DFT results

niobium vanadium nitride (NbV$_{4}$N$_{2}$) (space group C2/m) by r²SCAN -> reflectance at 450 nm 57 %, reflectance at 550 nm 58 %, reflectance at 633 nm 59 %, reflectance at 650 nm 59 %
SrCaAu2Al2 (space group P-3m1) by r²SCAN -> computed band gap 0.0 eV
C14H12O2S2 (space group P-1) by r²SCAN+rVV10 -> enthalpy of formation -0.1 eV per atom
copper manganese telluride (Cu$_{2}$MnTe$_{2}$) (space group F-43m) by r²SCAN -> E_above_hull 39 meV/atom, cohesion energy 3.36 eV per atom, crystal density 6.66 g/cc, formation energy with SOC -0.239 eV per atom
LaIrPdSn$_{2}$ intermetallic (space group P2$_{1}$/m) by r²SCAN -> real part of the dielectric function at 633 nm -3.0, optical dielectric constant (imaginary part, 633 nm) 10
magnesium iron arsenide (MgFeAs) (space group P4/nmm) by r²SCAN -> reflectance at 450 nm 39 %, reflectance at 550 nm 44 %, reflectance at 633 nm 45 %, reflectance at 650 nm 45 %
tantalum niobium sulfide (TaNb$_{2}$S$_{6}$) (space group C2/m) by r²SCAN+rVV10 -> free-carrier plasma energy without interband screening 2.80 eV, smallest principal Drude plasma energy ħω_p 0.96 eV, lowest plasmon excitation energy 21.32 eV, LSPR quality factor −ε′/ε″ (λ = 633 nm) 0.09, solar absorptance of an opaque sample 58 %, T$_{vis}$ of a 10 nm film 63 %
NaTlIBr (space group R3m) by r²SCAN+rVV10 -> mean atomic volume 34 Å³/atom
Mn2CrGe (space group F-43m) by r²SCAN -> CIE 1976 lightness 70, CIE a* -1, colour coordinate b* 2, chroma in the CIE L*a*b* colour space 2
K2ZrF6 (space group Cmcm) by r²SCAN -> band gap pressure coefficient 19.0 meV/GPa, computed volumetric deformation potential of the energy gap -0.89 eV, computed direct-gap volume deformation potential a$_{V}$ -0.97 eV, B 46.7 GPa
cerium nickel phosphide (CeNiP$_{2}$) (space group I-4m2) by r²SCAN -> D(E$_{F}$) 0.51 per eV per atom
NbV$_{2}$W$_{2}$ intermetallic (space group R-3m) by r²SCAN -> C11 293 GPa, C12 203 GPa, C13 202 GPa, C33 273 GPa, C44 73.6 GPa, C14 20.1 GPa